Calculated properties

WC-type MoP, dilute solid solution of ruthenium | r²SCAN (remark: it replaces Mo; with a chemical potential of -1.16 eV for the replaced atom) | heat of solution with respect to the pure elemental solute: -0.33 eV
Mn2CoAl (F-43m), dilute S solute | r²SCAN (remark: it replaces Al; with a chemical potential of -0.56 eV for the replaced atom) | heat of solution with respect to the pure elemental solute: 0.90 eV
W7Mo (Im-3m), dilute Sn solute | r²SCAN (remark: it replaces W; with a chemical potential of 0.0 eV for the replaced atom) | heat of solution with respect to the pure elemental solute: 1.55 eV
Mn (I-43m, #217), dilute solid solution of indium | r²SCAN (remark: it replaces Mn) | heat of solution with respect to the pure elemental solute: -0.17 eV | solute relaxation volume: 4.2 Å³ per solute atom
C2OTi6 (P42/mnm, #136), dilute zirconium on the titanium site (Zr_Ti) | r²SCAN (remark: with a chemical potential of -0.11 eV for the replaced atom) | heat of solution with respect to the pure elemental solute: 0.35 eV
Mo2C (P-31m), dilute Cu solute | r²SCAN (remark: it replaces Mo; with a chemical potential of -0.02 eV for the replaced atom) | heat of solution with respect to the pure elemental solute: 1.35 eV
hcp Al (P63/mmc, #194), dilute solid solution of manganese | r²SCAN (remark: it replaces Al) | heat of solution with respect to the pure elemental solute: -0.54 eV | solute relaxation volume: -5.0 Å³ per solute atom | μ_solute: 3.5 Bohr magnetons
Cu3Sn (P63/mmc), dilute Ir solute | r²SCAN (remark: it replaces Cu; with a chemical potential of 0.0 eV for the replaced atom) | heat of solution with respect to the pure elemental solute: -0.09 eV
Nb, dilute solid solution of magnesium | r²SCAN (remark: it replaces Nb) | heat of solution with respect to the pure elemental solute: 0.87 eV | enthalpy of solution at saturation: 0.87 eV | solute relaxation volume: 1.2 Å³ per solute atom | vacancy–solute binding energy at the most strongly binding neighbor site: 0.36 eV
L12 Ni3Pt, dilute solid solution of titanium | r²SCAN (remark: it replaces Ni; with a chemical potential of -0.05 eV for the replaced atom) | heat of solution with respect to the pure elemental solute: -2.08 eV
BiGd2O2 (I4/mmm, #139), dilute solid solution of aluminum | r²SCAN (remark: it replaces Gd; with a chemical potential of -2.88 eV for the replaced atom) | heat of solution with respect to the pure elemental solute: -0.34 eV
Er (P63/mmc, #194), dilute solid solution of magnesium | r²SCAN (remark: it replaces Er; 4f moments left out) | heat of solution with respect to the pure elemental solute: 0.20 eV | enthalpy of solution at saturation: 0.36 eV | solute relaxation volume: -8.0 Å³ per solute atom | μ_solute: 0.1 Bohr magnetons
AlB2-type ZrB2 (P6/mmm), dilute O solute on B's site | r²SCAN (remark: with a chemical potential of -1.59 eV for the replaced atom) | heat of solution with respect to the pure elemental solute: -0.11 eV
Cu, dilute solid solution of platinum | r²SCAN (remark: it replaces Cu) | heat of solution with respect to the pure elemental solute: -0.61 eV | enthalpy of solution at saturation: 0.09 eV | solute relaxation volume: 4.8 Å³ per solute atom | vacancy–solute binding energy at the most strongly binding neighbor site: 0.01 eV
NbVP (Pnma), dilute Si solute | r²SCAN (remark: it replaces P; with a chemical potential of -2.75 eV for the replaced atom) | heat of solution with respect to the pure elemental solute: -1.98 eV
TiVN2 (P4/mmm), dilute Si solute | r²SCAN (remark: it replaces V; with a chemical potential of -1.68 eV for the replaced atom) | heat of solution with respect to the pure elemental solute: 0.36 eV